trigonal Ba2CsLuO9Pa2 (P-3m1) by r2SCAN => theoretical density 7.77 g cm⁻³, decomposition energy ΔE_d (compound minus competing phases) 7 meV per atom, cohesive energy per atom 6.68 eV/atom
monoclinic BNaS4Ta3 (Pm) by r2SCAN => theoretical density 7.09 g cm⁻³, decomposition energy ΔE_d (compound minus competing phases) 30 meV per atom, density of states at the Fermi level 0.25 per eV per atom